Calculated properties

Crystal  Symmetry  System  Theory  Remark  Result
KCoO2  P4/nmm  -  r2SCAN+U  -  G 20 GPa; Young modulus 56 GPa
Ta3SnB  Cmcm  (010) face, slab: large  r²SCAN  -  adsorption energy E_ads of H at the r2SCAN level 0.03 eV
Cs3NaMg4Te4Cl4  P-43m  -  r2SCAN+rVV10  -  formation enthalpy -1.62 eV atom⁻¹
ordered PdTe1.5S0.5  P21  -  r2SCAN+rVV10  -  magnetic moment 0.00 μB/atom
Ti3Ag2Al4  P-3m1  (0001) face  r²SCAN  -  adsorption energy E_ads of F at the r2SCAN level -2.31 eV
PtP4F12  I-43m  -  r2SCAN+rVV10  -  formation enthalpy -2.50 eV atom⁻¹
ScMg7  Fm-3m  NM calculation  r²SCAN  -  volume per atom 23.1 Å³/atom
4H-AlN  P63mc  (11-20) face  r²SCAN  -  E_surf 2.51 J/m²
Ni7CrNb16O48  C2  -  r2SCAN+U  the magnetic order is undecided  magnetic moment 0.14 μB/atom
TaS2Cl2  C2/m  -  r2SCAN+D4  -  density ρ 4.79 g/cm^3; formation energy with respect to competing phases 28 meV atom⁻¹
Pb6Zr15N10  P-3m1  -  r²SCAN  -  volume per atom 16.5 Å³/atom
Zr5Ir3Au7  I4mm  (114) face  r²SCAN  -  E_surf 1.47 J/m²
Ni2RuRe3O11F  Amm2  -  r²SCAN  -  formation enthalpy -1.56 eV atom⁻¹
CaIr2O4  Fd-3m  -  r²SCAN  -  magnetic moment 0.00 μB/atom
Ta6W5Sn2  P4/mmm  compare: mixture  LDA against the same mixture relaxed again  -  LDA decomposition energy (compound minus competing-phase mixture) 25 meV atom⁻¹
CeGd3O6  Ia-3  -  r²SCAN  -  density ρ 7.27 g/cm^3; formation energy with respect to competing phases 0 meV atom⁻¹; atomisation energy per atom 7.01 eV atom⁻¹
NaAuIn3Sn  Cmcm  -  r²SCAN  -  magnetic moment 0.00 μB/atom
Ti2BiO  Cmcm  -  r²SCAN  the magnetic order is undecided  magnetic moment 0.00 μB/atom
CoAsO4  P3121  -  r2SCAN+U  -  maximum local magnetic moment 2.90 Bohr magnetons; saturation magnetisation μ_0M_s 0.00 T; energy change from FM to the most stable non-FM ordering -5 meV per magnetic atom
Sc2Zr2Mn3Fe3Ru2  P-6m2  -  r²SCAN  -  density ρ 7.11 g/cm^3; formation energy with respect to competing phases 69 meV atom⁻¹; atomisation energy per atom 4.92 eV atom⁻¹; density of states at the Fermi level 0.68 per eV per atom
CdZrO3  R-3  -  HSE  -  calculated direct gap E_g^dir 4.96 eV; calculated E_g^SOC 4.75 eV; density ρ 6.30 g/cm^3; formation energy with respect to competing phases 15 meV atom⁻¹
KNa2As  Pmmn  -  HSEsol  -  formation enthalpy -0.43 eV atom⁻¹
CuIn15Si7O36(SO4)  Pm  -  r2SCANh  -  volume per atom 14.2 Å³/atom
beta′-MoO3  -  (001) face, on: anion  r²SCAN  -  energy of adsorption E_ad of H bound to an anion -0.72 eV
TaSiAs  P4/nmm  (001) face, slab: large  r²SCAN  -  adsorption energy E_ads of H at the r2SCAN level -0.10 eV
Pt3Sn2  Ibam  -  r²SCAN  -  formation enthalpy -0.42 eV atom⁻¹
ordered CdTe0.8Se0.2  P3m1  (11-21) face  r2SCAN+rVV10  -  E_surf 0.38 J/m²
KBaAgSnTe4  I222  -  r²SCAN  -  magnetic moment 0.00 μB/atom
WMo2Fe3Ge3  P3m1  -  the study of doping limits (r2SCAN, against HSE06's band edges)  -  p-type doping limit above the VBM 0.05 eV; CBM energy minus n-type Fermi-level pinning energy -0.52 eV
HfW2N4  Pnnm  (011) surface  r²SCAN  -  E_surf 2.60 J/m²
fluorite-type CuAl2  -  elements: metals  r²SCAN  -  ΔE for the lowest-energy site swap of two unlike atoms 1.74 eV
InSn3  I-42d  face: (0 0 1)  a learned potential, on slabs that it relaxed and DFT didn't  -  average surface energy of the equilibrium crystal shape from slabs relaxed with a machine-learned potential rather than DFT 0.58 J/m²; Wulff area fraction of the main facet family from slabs relaxed with a machine-learning potential but not with DFT 14 %; flatness of the equilibrium crystal shape from slabs relaxed with a machine-learning potential rather than DFT 1.05; equilibrium crystal shape (ECS) elongation from MLFF-relaxed slabs without DFT relaxation 1; equilibrium morphology sphericity (slabs optimised by ML potential, not by DFT) 0.97; proportion of the equilibrium habit covered by {001} faces, based on MLP-relaxed slabs without DFT re-relaxation 12 %